HSE06 on r2SCAN geometries run on amorphous InGaZnO4, In atom (neighbours O at 2.12, 2.26 and 2.49 Å; H at 1.88 Å; nearest metal Ga at 2.87 Å; 1.88 Å from the defect) with the most spin in its sphere at an O vacancy with one H 2.7 Å away (charge 0; as H on metal; the missing O was bonded to 1 In, 1 Ga and 1 Zn; the metals nearest to the vacant site are In at 2.0 Å, Zn at 2.1 Å, Zn at 2.3 Å, Zn at 3.1 Å and In at 3.2 Å) (remark: a learned potential made the glass; the structure isn't a minimum in HSE06; it may ionize in a larger cell; this form is never the stable one in HSE06) finished: s-projected atomic spin population (PAW sphere) = 0.181 electrons, l = 1 projected spin population in the atom's PAW augmentation sphere = 0.062 electrons, d-orbital spin population in the atom's PAW sphere = 0.001 electrons